{"compound": "rutile stannic oxide", "system": "Sr replacing Sn", "method": "r²SCAN", "distance between Sr and its nearest neighbor O in the 0 charge state [Å]": 2.22, "displacement of Sr from the lattice site in charge state 0 [Å]": 0.53, "distance between Sr and its nearest neighbor O in the -1 charge state [Å]": 2.26, "displacement of Sr from the lattice site in charge state -1 [Å]": 0.09, "distance between Sr and its nearest neighbor O in the -2 charge state [Å]": 2.26, "displacement of Sr from the lattice site in charge state -2 [Å]": 0.01}